First-principles data

tetragonal ZrCo2Ni4 [I4/mmm], (101) slab, film 7.3 angstroms in thickness | EAM (force field) | specific surface energy: 2.1 J/m^2
monoclinic PtPdTe4 [C2/m] | PBEsol | density of states N(E) averaged over approximately E_F ± 0.4 eV: 0.436 states/eV per atom | Hill shear modulus: 34.95 GPa | Young's modulus E in the Hill approximation: 89.48 GPa | ν_VRH: 0.280 | polycrystalline longitudinal sound velocity: 3.503 km/s | shear sound speed (polycrystalline): 1.936 km/s
rhombohedral Sn4GeSi3 [R3m], neutral Si vacancy (V_Si) (next to 4 Si), 32-atom supercell, referenced to the pure elements | HSE06 (remark: doubtful: it includes the strain energy of another functional's geometry) | defect formation enthalpy ΔH_f: 2.0 eV
monoclinic CdSn2I6 [C2/m] | HSE12s | calculated energy gap: 2.4 eV
monoclinic Y3RhNi [P21/m], (010) slab, film 3.9 angstroms in thickness | PBEsol | density of states N(E) averaged over approximately E_F ± 0.2 eV: 0.686 states/eV per atom
monoclinic ZrSnSe4 [P21/m], 2D slab, 1L nanosheet | PET-OMAD-S+D3(BJ) (machine-learned potential) | cleavage energy: 0.6 J/m^2
rhombohedral Mg4Au2Zn [R-3m], neutral antisite Au on the Mg sublattice (Au_Mg) (11-fold site), 28-atom supercell | r²SCAN+D3(BJ) | density of states N(E) averaged over approximately E_F ± 0.4 eV: 0.290 states/eV per atom
trigonal KGeVCl6 [P312] | PBEsol | largest single-site spin moment (m_max): 1.867 Bohr magnetons
tetragonal MnFe3Al4 [P4/mmm], Ni on the Fe site (Ni_Fe) (site 2 of 2), 1 in every 12 substituted | PBEsol | density of states N(E) averaged over approximately E_F ± 0.4 eV: 0.953 states/eV per atom | near-E_F spin polarization: -49.11 % | total magnetization of the cell: 13.82 Bohr magnetons | largest single-site spin moment (m_max): 2.152 Bohr magnetons
tetragonal Rh14CuAl [P4/mmm], neutral Rh vacancy (V_Rh) (site 3 of 5), 32-atom supercell, referenced to the pure elements | r2SCAN | defect formation enthalpy ΔH_f: 1.8 eV
rhombohedral MgCN2 [R-3m], Ni on the Mg site (Ni_Mg), 1 in every 16 substituted | HSE06 | substitution energy: 2.3 eV
Sr2GaAl7 [P-4m2], neutral Al vacancy (site 4 of 5), 40-atom cell | PBEsol | density of states N(E) averaged over approximately E_F ± 0.4 eV: 0.298 states/eV per atom